{"compound": "GaNb3Si", "space_group": "Cmmm", "system": "(130) face", "method": "r²SCAN", "work function [eV]": 4.37}
{"compound": "HfCuSiAs", "space_group": "P4/nmm", "system": "(111) surface", "method": "r²SCAN", "work function [eV]": 4.37}
{"compound": "CuZrSiAs", "space_group": "P4/nmm", "system": "(110) face", "method": "r²SCAN", "work function [eV]": 4.21}
{"compound": "BaYTl2", "space_group": "P4/mmm", "system": "(102) surface", "method": "r²SCAN", "work function [eV]": 3.08}
{"compound": "AlFe5Mn2", "space_group": "I4/mmm", "system": "(100) face", "method": "r²SCAN", "work function [eV]": 4.10}
{"compound": "Bi2InAu3", "space_group": "Cmcm", "system": "(100) face", "method": "r²SCAN", "work function [eV]": 4.28}
{"compound": "IrZr4", "space_group": "I4/m", "system": "(110) face", "method": "r2SCAN+rVV10", "work function [eV]": 3.72}
{"compound": "Fe2MnB4", "space_group": "Immm", "system": "(112) face", "method": "GGA-PBEsol", "work function [eV]": 5.22}
{"compound": "Al12Fe7", "space_group": "P-1", "system": "(10-1) face", "method": "GGA-PBEsol", "work function [eV]": 4.04}
{"compound": "Ir2Y2Ge", "space_group": "C2/c", "system": "(101) face", "method": "r²SCAN", "work function [eV]": 3.63}
{"compound": "TaZrP", "space_group": "Pnma", "system": "(103) face", "method": "r2SCAN+rVV10", "work function [eV]": 4.26}
{"compound": "A15 V3Ge", "space_group": "Pm-3n", "system": "(100) face", "method": "r²SCAN", "work function [eV]": 3.83}
{"compound": "SnGaCo", "space_group": "Pnma", "system": "(001) face", "method": "r²SCAN", "work function [eV]": 4.34}
{"compound": "Mg5In3", "space_group": "Fmmm", "system": "(001) surface", "method": "r²SCAN", "work function [eV]": 3.69}
{"compound": "HgDy4S2", "space_group": "Cmcm", "system": "(023) face", "method": "r²SCAN", "work function [eV]": 3.20}
{"compound": "CuSc2Si3", "space_group": "Fmmm", "system": "(110) face", "method": "r²SCAN", "work function [eV]": 4.22}